Simulation summary

formula	space group	theory	result
Ni2MnS6	C2/m	r2SCAN+rVV10	field gradient Vzz (Ni) 0.76 ×10²¹ V/m²; field gradient's asymmetry (Ni) 0.21; quadrupole coupling size (Ni) 2.96 MHz; highest NQR line (Ni) 1.49 MHz; field gradient Vzz (Mn) -1.01 ×10²¹ V/m²; field gradient's asymmetry (Mn) 0.63
OsGa2	Fddd	r2SCAN	field gradient Vzz (Ga) -7.95 ×10²¹ V/m²; field gradient's asymmetry (Ga) 0.00; quadrupole coupling size (Ga) 32.9 MHz; highest NQR line (Ga) 16.4 MHz